Simulation summary

[transition-state theory on rev-vdW-DF2//r²SCAN+rVV10 (no better than guessing on published processes)] pair of bare W(110) and, as its reference, amorphous SiO2 with 4.1 OH/nm², initial uptake of methoxo(methyl)bis(methylcyclopentadienyl)hafnium after the inhibitor acetic acid (100 Pa; a layer with a one-molecule gap in each cell wherever it stays), precursor pressure of 10 Pa (remark: this method missed its lab check on sticking probabilities; first steps on ideal surfaces, not a film's selectivity; one patch of a glass that a learned potential made; the reference surface relaxed to a lower form; the slab has a lower form; this approach missed its lab check on selectivity; uptake on W(110) is rough): log10 of the uptake rate on W(110) over that on SiO2 (150 °C) = -24.2